Calculated properties

Crystal  Case  Functional  Remark  Result  observed
interfacial Ge_Si in the C49-TiSi2(131)/Si(111) contact  1.3×10¹⁴ atoms/cm²  hybrid DFT (HSE06)  an idealized interface; the same calculation in r2SCAN failed its lab check  electron SBH 0.88 eV; Schottky barrier height for holes 0.27 eV  -
Zr2Pd/GaAs(100) Schottky contact  -  r²SCAN with HSE06 band edges  this method failed its lab check  Schottky barrier height for electrons 0.51 eV; Schottky barrier height for holes 0.71 eV  -
Ti(0001) on SiC(10−10) (4H structure)  -  r²SCAN+rVV10 with HSE06 band edges  -  Schottky barrier height for electrons 1.23 eV  Ti on SiC (4H): Schottky barrier for electrons 1.1 eV (Si face, zero-field barrier, I-V)
V5Si3/Si(110) Schottky contact, with segregated H  -  r²SCAN with HSE06 band edges  this method failed its lab check  Schottky barrier height for electrons 0.48 eV; Schottky barrier height for holes 0.64 eV  -
Rh(111) in contact with brookite-structured TiO2(110)  -  r²SCAN+rVV10 with HSE06 band edges  -  Schottky barrier height for electrons 0.65 eV  Rh on TiO2 (rutile): Schottky barrier for electrons 0 eV (n-type, in hydrogen atmosphere)
Ir(001) in contact with corundum-structured In2O3(0001)  -  r²SCAN+rVV10 with HSE06 band edges  -  Schottky barrier height for electrons -0.24 eV  -
MoPt2Si3/diamond(111) Schottky contact  -  r²SCAN with HSE06 band edges  this method failed its lab check  Schottky barrier height for electrons 4.36 eV; Schottky barrier height for holes 0.93 eV  -
Ta2AlC/InAlAs2(001) Schottky contact  -  r²SCAN with HSE06 band edges  this method failed its lab check  Schottky barrier height for electrons 0.62 eV; Schottky barrier height for holes 0.74 eV  -